Simulation summary

Task: estimate the DFT (PBEsol) result for wurtzite AlN with Ga on 8.33% of the cation sites and Gd on 8.33% of the cation sites (stress-free, one quasi-random Al40Ga4Gd4N48 cell, uniform polarization reversal through the layered hexagonal structure) (remark: not checked against measurements).
Answer: transition-state energy for polarization switching, relative to the initial polar state 223.7 meV per formula unit and total energy change on polarization reversal with the dopant configuration frozen 3.2 meV per formula unit